With HSE06, we obtain for F on O's site next to F on O's site in rutile TiO2 (P42/mnm) (charge +1, spin 1/2, about C1 symmetry, nucleus: O with 3 Ti at 1.86 to 2.02 Å, 2.02 Å from the atom with the most spin) (remark: this charge is never the stable one; the sign means little, as η is near 1) a quadrupole coupling eQVzz/h of ¹⁷O of 1.26 MHz and a field-gradient asymmetry η of 0.95.